Q: What does r2SCAN+rVV10 give for the etch step (*Ge)(*Si)GeCl2 + Cl2(g) → (*Si)GeCl3 + *GeCl (Cl2 breaking the Ge-Ge back bond; once the site has reacted with 1 Cl2) on (2×1)-reconstructed Si$_{0.5}$Ge$_{0.5}$(100) surface with each dimer atom terminated by one chlorine atom (at the Ge that starts bonded to Cl at 2.18, Cl at 2.27, Si at 2.44 and Ge at 2.52 Å, whose 2.52 Å bond breaks, 1.22 nm² cell) (remark: this method missed its lab check on barriers; a lower path may exist; includes the strain of a crowded layer; one random arrangement of the alloy)?
A: The activation energy E$_a$ with respect to the adsorbed reactant state is 0.40 eV, the barrier height relative to the separated reactants is 0.34 eV, the backward activation energy E$_a$,b is 2.27 eV and the effective barrier (largest energy rise from an earlier to a later state along the pathway) is 0.40 eV.